Calculated properties

crystal  symmetry  system  method  remark  orientationally averaged effective hole mass (harmonic average) [m_e]
monoclinic Si₂H₈N₂  P2₁/c  at 2 gigapascals  LDA  doubtful  1.383
2H-CuGaO₂  P6₃/mmc  under uniaxial strain of +2% in the [0001] direction, other dimensions fixed  PBEsol+D3(BJ)  doubtful  4.263
monoclinic AlNbO₄  -  under uniaxial strain of +1.5% in the [010] direction, other dimensions fixed  r2SCAN+D3(BJ)  doubtful  3.028
orthorhombic Fr₃KBr₄  Cmmm  -  PBEsol  doubtful  1.218